| Formula | Symmetry | System | Functional | Remark | Magnetic moment [μ_B/atom] | expt. |
|---|---|---|---|---|---|---|
| cobalt monogermanide(1 0 0) surface | Pnma, orthorhombic | 5.4 Å thin film | r²SCAN | doubtful: the cells may be in different spin or electronic states, so their differences needn't come from the stated change | 0.7 | - |
| Co5Al | P-62m | (10-10) surface, 7.4 Å film | r²SCAN | - | 1.5 | - |
| Ti2WCr3 | P4/mmm, tetragonal | - | SCAN | - | 0.6 | - |
| PtV2Te6 | C2/m | sheet, 2 layers | rVV10 | - | 0.3 | - |
| CoNi | P-6m2 | - | LDA | - | 1.1 | Co0.5Ni0.5 (alloy, Fm-3m): saturation moment per atom 1.14 μB |
| uranium oxysulfide | P4/nmm, tetragonal | - | TASK | - | 0.7 | - |
| CoAlO4 | Cmmm, orthorhombic | - | GGA-PBEsol | - | 0.3 | - |
| CrIrAl2(1 1 0) surface | Fm-3m, cubic | 4.2 Å thin film | HSE | - | 1.1 | - |
| CoPt2Pd(11-20) surface | R-3m, rhombohedral | 6.8 Å thin film | r²SCAN | - | 0.8 | - |
| CrCo2(0 0 1) surface | Cmcm, orthorhombic | 7.8 Å thin film | GGA-PBEsol | doubtful | 0.2 | - |
| FeNi6(10-11) surface | R-3, rhombohedral | 8.2 Å thin film | r²SCAN | - | 1.1 | - |
| cobalt(1 1 1) surface | Fm-3m, cubic | 8.0 Å thin film | LDA | - | 1.6 | - |
| V2MnRu3(1 0 1) surface | P4/mmm, tetragonal | 11.3 Å thin film | r²SCAN | not the ground state | 0.9 | - |
| iron monoaluminide(1 1 0) surface | Imma, orthorhombic | 9.6 Å thin film | r2SCAN+rVV10 | - | 1.2 | - |
| Cs2MnF2Cl4(1 0 0) surface | I4/mmm, tetragonal | 13.8 Å thin film | r²SCAN | - | 0.3 | - |
| FeAu2Ag6 | P-1, triclinic | - | HSE | - | 0.4 | - |
| Mo3MnAl2C2 | P3m1, trigonal | - | r²SCAN | - | 0.3 | - |
| Li2UBr6 | C2/m | (110) surface, 11.3 Å film | r²SCAN | - | 0.2 | - |
| RbGeVCl6(11-20) surface | P312, trigonal | 13.0 Å thin film | HSE | - | 0.2 | - |
| Sc2ZrTi3Mn2P4 | Cm, monoclinic | - | r²SCAN | doubtful | 0.3 | - |
| Co4Pd | R-3m | (10-11) surface, 4.4 Å film | optPBE-vdW | - | 1.5 | - |
| vanadium(III) oxychloride | Pmmn, orthorhombic | two-dimensional structure, 1L | r2SCAN+rVV10 | - | 0.7 | - |
| Cr2Pt6B | Fm-3m | - | r²SCAN | - | 0.8 | - |
| VCoAs(0 0 1) surface | Pnma, orthorhombic | 3.4 Å thin film | r²SCAN | - | 0.6 | - |
| Fe5Co3(1 0 0) surface | I4/mmm, tetragonal | 4.0 Å thin film | HISS | doubtful: the cells may be in different spin or electronic states, so their differences needn't come from the stated change | 2.6 | - |
| RbMnVBr6 | P312 | (11-20) surface, 13.3 Å film | GGA-PBEsol | - | 0.8 | - |
| KPrTe2 | R-3m, rhombohedral | - | r²SCAN | - | 0.5 | - |
| MgMnGe | P4/nmm | (100) surface, 7.7 Å film | r²SCAN | - | 1.1 | - |
| half-Heusler MnRhSb | - | - | GGA-PBEsol | - | 1.1 | saturation moment per atom 1.21 μB (C1_b half-Heusler) |
| NdY3S6 | P21/m, monoclinic | - | HSE | - | 0.3 | - |
| BaUTe4 | C2/m | (100) surface, 12.3 Å film | r²SCAN | - | 0.4 | - |
| SmMnSi | P4/nmm, tetragonal | - | TM | - | 2.7 | - |